Simulation summary

compound & symmetry & case & functional & remark & result \\
\hline
ordered Zr$_{0.5}$Ti$_{0.5}$Ge & Cmmm & - & PET-OMAD-S (machine-learned potential) & - & lowest optical phonon at the zone centre (negative if imaginary) -55.02 cm⁻¹ \\
Hf$_2$TiO$_6$ & C222 & under +2.4% shear between [100] and [010] & rev-vdW-DF2+U & doubtful: it includes the strain energy of another functional's geometry & energy relative to the unstrained cell 0.588 meV/atom \\
InB$_3$N$_4$ & Pmm2 & - & MACE-MPA-0 (machine-learned potential) & doubtful: it includes the strain energy of another functional's geometry & energy of formation -0.1 eV/atom \\
In$_2$PtLi & Fm-3m & - & PET-MAD-S 1.6 (machine-learned potential) & - & energy of formation -0.6 eV/atom \\
B2 CdCa & Pm-3m & - & MACE-MPA-0 (machine-learned potential) & without LO-TO splitting & top optical phonon 131 cm-1 \\
Ge2Ga2O5 & P-3m1 & - & PBE0 & - & calculated band gap 1.8 eV \\
PdRuSi$_4$ & R-3m & - & PBE & - & energy of formation -0.2 eV/atom \\
VZrHf$_2$Si$_4$ & Pmm2 & - & RPBE & doubtful: it includes the strain energy of another functional's geometry & energy of formation -0.4 eV/atom \\
GaBiS$_3$ & R3c & - & PBEsol & - & density 5.697 g/cm³; mean distance to the nearest neighbour 2.448 Å; lattice constant a 6.691 Å; lattice constant c 16.91 Å; mean distance from the Ga site to its 6 nearest neighbours 2.495 Å \\
cupric oxide & Fm-3m & - & TPSS & - & density of states within about 0.4 eV of the Fermi level 0.765 states/eV per atom \\
Pt2TlS3 & P-3m1 & +1.5% biaxial strain in the (0001) plane, other dimensions held & WC & - & calculated smallest direct gap 0.940 eV \\
HgPt$_2$S$_3$ & P-3m1 & - & MACE-MPA-0 (machine-learned potential) & - & lowest optical phonon at the zone centre (negative if imaginary) 50.24 cm⁻¹ \\
ordered W$_{0.5}$Mo$_{0.5}$O$_3$ & - & atomically thin sheet, uniaxial strain ε$_{yy}$ = -1%, y in-plane and ⊥ shortest lattice vector & PBEsol & - & mean electron mass 0.44 m_e \\
SnBaO$_2$Se & P4/mmm & - & PBE & - & density of states at the Fermi level 0.215 states/eV per atom; shear modulus (Hill average) 46.27 GPa; Young's modulus (Hill average) 115.3 GPa; elastic constant C11 158.2 GPa; elastic constant C12 82.38 GPa; elastic constant C13 21.41 GPa \\
ordered CdS$_{0.5}$Se$_{0.5}$ & Pmn2$_1$ & under +1.2% shear between [100] and [010] & PBEsol & - & calculated band gap 0.6 eV \\
PtSr$_2$SeO$_6$ & C2/m & - & PBEsol & - & shear modulus (Hill average) 30.55 GPa; Young's modulus (Hill average) 79.15 GPa; Poisson's ratio (Hill average) 0.295; longitudinal speed of sound in a polycrystal 4.150 km/s; transverse speed of sound in a polycrystal 2.237 km/s \\